First-principles data

Formula; Space group; Theory; E_form [eV per atom]; lab value
SnAlGaO5; No. 12; HSE06 hybrid DFT; -2.18; -
CaPdBi; F-43m; r2SCAN meta-GGA; -0.78; -
InY5Ge2; No. 63; r2SCAN meta-GGA; -0.79; -
Ti3Li5Ge2B5O20; No. 63; r2SCAN meta-GGA; -2.52; -
tantalum monoarsenide; No. 187; r2SCAN meta-GGA; -0.64; -
Re2WSr2O12; No. 32; r2SCAN meta-GGA; -2.37; -
ZnTh2Si3; No. 187; r2SCAN meta-GGA; -0.66; -
CuBr-IV; P4/nmm; r²SCAN+D4; -0.30; CuBr (cubic, F-43m): formation enthalpy -105 kJ/mol
FeLuB2; No. 62; DFT (PBE); -0.55; -
arsenious sulfide; No. 5; r²SCAN+rVV10; -0.16; As2S3 (α, orpiment, P21/c): formation enthalpy -85.8 kJ/mol (298.15 K)
CuRaTeF; No. 129; DFT (PBEsol); -1.86; -
Rh2YSi; No. 166; r²SCAN+rVV10; -1.07; -
SnLi; No. 141; r²SCAN+rVV10; -0.29; SnLi (ζ): formation enthalpy -70.2 kJ/mol
Tl3LaCu2Te4; C2/m; r²SCAN+rVV10; -0.62; -
LuIn2Al; P4/mmm; r2SCAN meta-GGA; -0.37; -
CuSm2RbSe4; No. 63; r2SCAN meta-GGA; -1.76; -